At the r2SCAN meta-GGA level, the Mo interstitial in monoclinic Al7BN8 [Cm, #8] (an ordered alloy) (remark: the spin is unsure; a lower state may be missing) shows a Mo local moment for q = -1 (PAW sphere) of 0.87 Bohr magnetons, a Mo local moment for q = -2 (PAW sphere) of 1.42 Bohr magnetons and a Mo local moment for q = -3 (PAW sphere) of 2.03 Bohr magnetons.